Simulation summary

| crystal | symmetry | system | theory | remark | mean defect scattering rate of 2 THz phonons [ns⁻¹] | mean defect scattering rate of 3 THz phonons [ns⁻¹] | mean defect scattering rate of 4 THz phonons [ns⁻¹] | mean defect scattering rate of 6 THz phonons [ns⁻¹] | mean defect scattering rate of 8 THz phonons [ns⁻¹] | mean defect scattering rate of 12 THz phonons [ns⁻¹] |
|---|---|---|---|---|---|---|---|---|---|---|
| 3C-silicon carbide | F$\bar{4}$3m | As interstitial, 1E20 defects/cc, defect charge +5, free-carrier scattering off | HSE06 (partly with r2SCAN force constants) + T-matrix and Boltzmann transport | the same calculation in r2SCAN missed its lab check on dopants that give free carriers; the defect's scattering is probably a little low | 0.58 | 3.3 | 13 | 180 | 230 | 260 |